Simulation summary

HSE06@PBE run on ordered Ge0.5Si0.5O2 (P-421m, #113), (100) surface plane, 6.5 Å film finished: ionization potential = 9.86 eV
HSE06@PBE run on ordered W0.25Mo0.75S0.5Se1.5 (P3m1, #156), neutral selenium self-interstitial, 36-atom cell finished: calculated widest band gap in the vicinity of the Fermi level = 0.595 eV, calculated HOMO-LUMO gap = 0.595 eV